Simulation summary

| formula | space group | system | method | average DOS within approximately ±0.4 eV of the Fermi level [states/eV per atom] |
|---|---|---|---|---|
| Hf5Si3 | P63/mcm | Sb substitutional on Hf (15-fold site), 1/20 substitution | GGA-PBEsol | 0.557 |
| In8PdY2 | P4/mmm | Ga substitutional on In (site 1 of 3), 1/24 substitution | GGA-PBEsol | 0.356 |
| C5Ta2WZr2 | C2/m | neutral interstitial H, 30 atoms/cell | HSE12s | 0.237 |
| LaZn2GaGe | P4/nmm | neutral Ge vacancy, 40-atom cell | HSE12s | 0.223 |